Computed values

- La2Pd4GaAl3 (P-4m2), -2.4% uniaxial strain along [001]: LDA+SOC calculated energy gap 0.00 eV
- double perovskite Ba2CuOsO6: HSE06 largest local spin magnetic moment μ_spin 1.378 μ_B
- NbNi2 (I4/mmm): PBEsol bulk modulus 222 GPa
- Na3CrCl6 (P-31c): PBEsol formation energy -1.58 eV atom⁻¹ [expt.: formation enthalpy -415.7 kcal/mol]